Compound  Space group  Case  Functional  Remark  Result
vacancy-compensated Zn-doped wurtzite AlN (Zn on 12.5% of cation sites, vacancies on 4.17% of N sites)  -  0 GPa, one Al₄₂Zn₆N₄₆ quasirandom supercell, spatially uniform +P to −P switching through P6_3/mmc  PBEsol  not checked against measurements  polarization reversal barrier 179.2 meV per formula unit; E_reversed − E_initial (dopants fixed in place) 19.7 meV per formula unit
parallel bilayer of SnS2 on H-MoTe2 sliding from AbA BcA to AbA CaB stacking  -  stacking sequence read from the bottom up, capital letters denote anions, lattice-matched by strain  LDA  not checked against measurements; rough, as the gap is nearly or fully closed; the LDA lacks long-range dispersion  interlayer binding energy (in AbA BcA stacking) 14.43 meV/Å²
surface decomposition of Al(C₂H₅)Br* to Al(C₂H₅)* + Br* on the Al termination of Al₃Ti(110)  -  -  r2SCAN+rVV10//rev-vdW-DF2  the same calculation in rev-vdW-DF2 missed its lab check; the top lies below the separated reactants or products  transition-state energy relative to the adsorbed reactant 0.17 eV
gaseous Ti(OMe)3(SMe)  -  name: (methanethiolato)trimethoxotitanium  binary-encounter-Bethe (BEB) theory on Hartree-Fock orbitals with an ωB97M-V threshold  not checked against measurements; Hartree-Fock's electronic state may differ from DFT's  total cross section for ionization by electron impact at 70 eV 22.2 Å²; total cross section for ionization by electron impact at 100 eV 21.9 Å²; total cross section for ionization by electron impact at 200 eV 17.8 Å²; total cross section for ionization by electron impact at 500 eV 10.7 Å²; total cross section for ionization by electron impact at 1000 eV 6.53 Å²
gas-phase oxidative addition Ir(hfac)(CO) + NH3 → IrH(hfac)(NH2)(CO)  -  hfac: hexafluoroacetylacetonate  ωB97M-V//ωB97X-D3(BJ)  -  transmission coefficient κ (Eckart tunneling, highest TS, 100 °C) 1; transmission coefficient κ (Eckart tunneling, highest TS, 200 °C) 1; transmission coefficient κ (Eckart tunneling, highest TS, 300 °C) 1; transmission coefficient κ (Eckart tunneling, highest TS, 400 °C) 1
Zr-doped layered hexagonal GaN with charge-compensating cation vacancies (Zr on 6.25%, vacancies on 2.08% of cation sites), layers held flat  -  zero external stress, random alloy modelled by one Ga₄₄Zr₃N₄₈ SQS  r2SCAN+rVV10  -  cell volume per cation 22.67 Å3; lattice parameter ratio c/a 1.427
gas-phase dissociative ionization e⁻ + ZnMePh → ZnMe⁺ + Ph + 2 e⁻  -  -  PBE0-D3(BJ)//ωB97X-D3(BJ)  not checked against measurements  thermodynamic threshold (T = 0 K) 10.70 eV
t-ZrO₂ (100) slab in vacuum (P42/nmc, 8 cation layers)  -  top and bottom surfaces each with 3 O swapped for as many NH per 37 Å², Miller indices of the 3.6 × 3.6 × 5.2 Å cell  HSE06 on r2SCAN+rVV10 geometries  not checked against measurements; it may have no barrier to the lower form; sensitive to the arrangement of H; only metastable  magnitude of the vacuum-level step across the film 0.08 eV
lone manganese adatom on suspended monolayer 1H-MoSe₂ with one Mo vacancy and its entire first Se coordination shell of six atoms also vacant  -  -  rev-vdW-DF2 on r2SCAN+rVV10 geometries  not checked against measurements; the empty opening is metastable; leaving the opening costs more; a lower state that displaces an atom of the sheet isn't counted  penetration barrier through the sheet from the most stable site 0.44 eV
amorphous HfAl2O5  -  reaction Al-O + NH3 → Al-NH2 + H-O of one molecule with one Al-O bond, at one 1.83 Å bond picked for a low transition state and for a low product, with the attacked Al bonded to 4 O, and the leaving O to 2 Al and 1 Hf at angles of 109° and 132° to the bond  PBE0-D3(BJ) on r2SCAN+rVV10 geometries  the same calculation in r2SCAN+rVV10 missed its lab check on reaction energies; a learned potential made the glass; other bonds change too; the search is unsure in glasses with a metal  reaction energy relative to the gas-phase molecule and the pristine glass (negative = exothermic) -0.20 eV
wz-AlN with Y on 8.33% of all cation sites, ordered into alternate cation layers along c  -  zero stress, Al₄₄Y₄N₄₈ supercell, homogeneous polarization switching via the layered hexagonal phase  LDA  -  Ps along c (ΔP/2) 128.2 μC cm⁻²
gas-phase dissociative electron attachment e⁻ + AlMe(OEt) → AlMe + OEt⁻  -  -  PBE0-D3(BJ)//ωB97X-D3(BJ)  not checked against measurements  thermodynamic threshold (T = 0 K) 1.83 eV
hydrolytic cleavage of the silicon–oxygen bond of the SiO₂ model compound Si(OH)₂F-OSi(OH)₃ facilitated by aqueous NH₃  -  plus 3 explicit H2O, etchant conc. 1 M, proceeding associatively  PBE0-D3(BJ)/SMD//B3LYP-D4  this method missed its lab check; the change with temperature is unreliable  log10 of the pseudo-first-order Eyring rate constant per bond in s⁻¹ at 80 °C and 1 mol/L etchant 5.3
extra Cl atom at the dangling bond of a Si atom bound to three C atoms near the interface of SiO₂ on the (0001) and (000-1) faces of 4H-SiC  -  at a depth of 0.8 Å in 4H-SiC, measured from interface 1 between its Si face (0001) and SiO₂  r2SCAN  one site in one model; the site was built around H, so may be tight; a lower structure may be missing; not checked against measurements  chlorine binding energy (positive when bound, relative to the free atom) for a charge-conserving reaction at q = 0 3.00 eV; Eb(Cl) (free-atom reference, EF = EV of 4H-SiC, positive if bound) 1.74 eV; Cl removal energy referenced to the free atom at EF = (Ec + Ev)/2 of 4H-SiC (positive if bound) 3.00 eV; chlorine binding energy referenced to the isolated atom in the n-type limit (Fermi energy at the CBM of 4H-SiC, positive if favorable) 3.00 eV
pristine Mo(110)  -  ordered monolayer of the carboxylic acid C11H5F17O2 (R-COOH → RCOO* + ½ H2, R = 1H,1H,2H,2H-perfluorodecyl), 2.86 molecules/nm², 1 per cell  rev-vdW-DF2  a carboxylate has bent over, and binds through its carbon too  number of gauche dihedrals in the tail chains 0 per cell; average number of bonds to the surface 6 per molecule; mean d(O_mol–Mo_surf) 2.17 Å; mean d(C_mol–Mo_surf) 2.46 Å
BN  F-43m  interstitial Zn, charge +2, no free-carrier scattering, 1e20 defects/cm³  r2SCAN + T-matrix and Boltzmann transport  this method missed its lab check on dopants that give free carriers; the defect's scattering is probably a little low  lattice thermal conductivity at room temperature with a boundary scattering length of 20 nm 48.2 W/mK; lattice thermal conductivity at room temperature with a boundary scattering length of 100 nm 100 W/mK; lattice thermal conductivity at room temperature with a boundary scattering length of 1000 nm 155 W/mK